DFT results

- Na2SiSe3 (P21/c, #14): hybrid DFT (HSE06) mean distance from the Na site to its 6 nearest neighbours 3.105 Å